S impurity in Cu at T = 700 K
functional: r²SCAN
Gibbs energy of GB segregation: -0.949 eV
minimum segregation energy: -1.27 eV
change in crystal volume due to one solute atom: 3.91 Å^3

GeAsSe(001) covered by rhombohedral Ga2O3(01-12)
functional: r²SCAN+rVV10
work of separation per unit area: 0.527 J m⁻²
shortest interatomic distance across the interface: 2.74 Å
dipole-induced potential shift at the interface: 0.916 eV

Fm-3m Ag(100) on Pnma SrZnO2(100), fit 4
functional: r²SCAN+rVV10 with HSE06 band edges
remark: this method failed a lab check: a barrier's change between two metals on one substrate
Ec − EF at the interface: 2.66 eV
EF − Ev at the interface: 1.20 eV

ZnGeP2(100) covered by In(110)
functional: r²SCAN+rVV10
shortest interatomic distance across the interface: 2.50 Å
dipole-induced potential shift at the interface: -0.226 eV

Zr2Si(101) covered by TiSi2(001) (Cmcm)
functional: r²SCAN+rVV10
work of separation per unit area: 2.99 J m⁻²
shortest interatomic distance across the interface: 2.41 Å
ΔΦ (TiSi2 relative to Zr2Si): 1.20 eV

Mg(0001)/YF3(010) interface
functional: r²SCAN+rVV10
interface spacing: 2.21 Å

junction between AlAs0.9375Sb0.0625 and Al0.3125Ga0.6875As0.125Sb0.875 on InP(001)
functional: HSE06 + spin-orbit coupling
Ec(Al0.3125Ga0.6875As0.125Sb0.875) - Ec(AlAs0.9375Sb0.0625): 0.363 eV
Ev(AlAs0.9375Sb0.0625) - Ev(Al0.3125Ga0.6875As0.125Sb0.875): -0.970 eV
calculated band gap of AlAs0.9375Sb0.0625: 1.56 eV
calculated band gap of Al0.3125Ga0.6875As0.125Sb0.875: 0.952 eV

RhSi(110)/GeSe(100) contact, fit 2
functional: r²SCAN+rVV10 with HSE06 band edges
remark: this method failed a lab check: a barrier's change between two metals on one substrate
Ec − EF at the interface: 0.875 eV
EF − Ev at the interface: 0.456 eV

AlO2H(100) covered by Al(100)
functional: r²SCAN+rVV10
shortest interatomic distance across the interface: 2.88 Å
dipole-induced potential shift at the interface: 0.466 eV

NdHg(100)/CaCd2As2(0001) contact, fit 2
functional: r²SCAN+rVV10 with HSE06 band edges
remark: this method failed a lab check: a barrier's change between two metals on one substrate; 4f levels left out
Ec − EF at the interface: 0.00666 eV
EF − Ev at the interface: 0.899 eV

I41/amd TiO2(101) on Fdd2 Au2O3(010)
functional: r²SCAN+rVV10 with HSE06 band edges
Ev(TiO2) - Ev(Au2O3): -0.898 eV
Ec(TiO2) - Ec(Au2O3): 0.194 eV

MgI2(01-11)/AlGaAs2(100) [zincblende (110)] heterostructure
functional: r²SCAN+rVV10 with HSE06 band edges
Ev(MgI2) - Ev(AlGaAs2): -1.53 eV
Ec(MgI2) - Ec(AlGaAs2): 0.860 eV